## monoclinic LaPtSnSi (space group P2₁/m, #11)
DFT (r2SCAN) results
La 5d PDOS at EF (states/eV/La atom): 0.48
La 4f PDOS at EF (states/eV/La atom): 0.10
Pt 5d PDOS at EF (states/eV/Pt atom): 0.15
Sn 5s PDOS at EF (states/eV/Sn atom): 0.029
Sn 5p PDOS at EF (states/eV/Sn atom): 0.30
Si 3p PDOS at EF (states/eV/Si atom): 0.20

## trigonal SrAlPuO₆ (space group P-31c, #163)
r2SCAN+U results
μ_Pu: 1.28 μ_B
μ_O: -0.08 μ_B

## monoclinic NaCaBiO₃ (space group C2/c, #15)
r2SCAN shifted to the HSE06 gap results
refractive index extrapolated to infinite wavelength: 2.27
high-frequency dielectric constant: 5.13
refractive index n (λ = 589 nm): 2.40
Δn (long-wavelength limit): 0.127
589 nm birefringence: 0.194
reciprocal dispersive power: 11

## cubic HfCo₄Sn (space group F-43m, #216)
DFT (r2SCAN) results
per-atom electron population of the occupied Sn(5p) states: 3.2
mean energy of the filled tin 5p states measured from the Fermi level: -4.30 eV

## orthorhombic URhGe₂ (space group Immm, #71)
DFT (r2SCAN) results
shortest Ge–Ge distance: 2.44 Å
dNN(Rh–Ge): 2.46 Å
dNN(U–Ge): 2.97 Å
dNN(U–Rh): 3.18 Å

## rhombohedral Sc₂Mn₂Zn₁₅ (space group R-3m, #166)
DFT (r2SCAN) results
magnetization M: 0.0 μB per atom

## monoclinic FeZrCl₆ (space group C2/c, #15)
r2SCAN+U+rVV10 results
Fe-site Vzz: 19.9 ×10²¹ V/m²
Fe-site field-gradient asymmetry parameter: 0.09
Zr-site Vzz: 0.91 ×10²¹ V/m²
Zr-site field-gradient asymmetry parameter: 0.08
Zr NQCC (absolute value): 3.87 MHz
highest Zr NQR frequency: 1.16 MHz

## monoclinic Y₆P₂Te₃S (space group C2/m, #12)
hybrid DFT (HSE06) results
computed VBM–CBM gap: 0.0 eV

## Cu(NH3)Cl (space group I213)
hybrid DFT (HSE06) results
computed minimum direct band gap: 4.50 eV
bandgap calculated with spin–orbit coupling (SOC): 3.65 eV

## monoclinic YNi₂Te₃ (space group P2₁/m, #11)
DFT (r2SCAN) results
Bader partial charge averaged over Y sites: 1.74 e
Bader partial charge averaged over Ni sites: -0.10 e
Bader partial charge averaged over Te sites: -0.52 e

## monoclinic NaNi₂(SeO₄)₂(OH)·H₂O (space group Cm, #8)
r2SCAN+U shifted to the HSE06 gap results
589 nm refractive index for polarization 26° off the c-axis: 1.76
refractive index along the b axis at 589 nm: 1.77
n(589 nm) at 50° from the a axis: 1.81

## Ca3Cd2O5 (space group C2/m)
r2SCAN shifted to the HSE06 gap results
refractive index extrapolated to infinite wavelength: 1.98
high-frequency dielectric constant: 3.94
refractive index n (λ = 589 nm): 2.04
Δn (long-wavelength limit): 0.011
589 nm birefringence: 0.013
reciprocal dispersive power: 25

## CdZn2Se3 (space group Cc)
hybrid DFT (HSE06) results
computed VBM–CBM gap: 2.1 eV

## tetragonal HfPt₉Sn₂ (space group P4/mmm, #123)
DFT (r2SCAN) results
Hf 5d PDOS at EF (states/eV/Hf atom): 0.023
Pt 5d PDOS at EF (states/eV/Pt atom): 0.33
Sn 5s PDOS at EF (states/eV/Sn atom): 0.002
Sn 5p PDOS at EF (states/eV/Sn atom): 0.088

## orthorhombic RbGdMnSe₃ (space group Cmcm, #63)
r2SCAN+rVV10 results
electron effective mass along [001]: 2.4 m0
electron effective mass along a: 2.8 m0
electron effective mass along b: 22 m0

## Ba2GdTaO6 (space group C2/m)
hybrid DFT (HSE06) results
computed VBM–CBM gap: 5.0 eV

## triclinic Y₆FeI₁₀ (space group P-1, #2)
r2SCAN+rVV10 results
⟨V_Bader⟩(Y): 17.3 Å³
⟨V_Bader⟩(Fe): 32.8 Å³
⟨V_Bader⟩(I): 47.5 Å³

## monoclinic AgHfGe₂O₇ (space group C2, #5)
DFT (r2SCAN) results
dNN(Ge–O): 1.72 Å
dNN(Hf–O): 1.99 Å
dNN(Ag–O): 2.20 Å

## cubic TiFe₄Zn (space group F-43m, #216)
DFT (r2SCAN) results
shortest Fe–Fe distance: 2.39 Å
dNN(Fe–Zn): 2.80 Å
dNN(Ti–Fe): 2.80 Å

## hexagonal Tl₃OI (space group P6₃/mmc, #194)
r2SCAN+rVV10 results
I-site Vzz: -12.3 ×10²¹ V/m²
I-site field-gradient asymmetry parameter: 0.00
I NQCC (absolute value): 205 MHz
highest I NQR frequency: 61.4 MHz

## monoclinic Ba₂HfF₈ (space group Cm, #8)
r2SCAN + SOC results
band gap Eg including spin-orbit coupling (r2SCAN): 7.19 eV

## monoclinic Sr₂AgSn₃ (space group Cm, #8)
DFT (r2SCAN) results
interband ε2 at 3 eV: 14
interband ε2 at 5 eV: 4.5

## orthorhombic Sr₄AgZn₃ (space group Pmm2, #25)
DFT (r2SCAN) results
interband ε2 at 3 eV: 3.8
interband ε2 at 5 eV: 2.7

## La6P2SeS3 (space group C2/m)
r2SCAN+rVV10 results
⟨V_Bader⟩(La): 22.6 Å³
⟨V_Bader⟩(P): 31.6 Å³
⟨V_Bader⟩(Se): 32.0 Å³
⟨V_Bader⟩(S): 29.1 Å³